{"formula": "cubic NiAl(111) deposited on orthorhombic Si2N2O(110), lattice match 2", "xc": "r²SCAN+rVV10", "shortest interatomic distance across the interface [angstrom]": 1.82, "interface dipole [eV]": -0.355}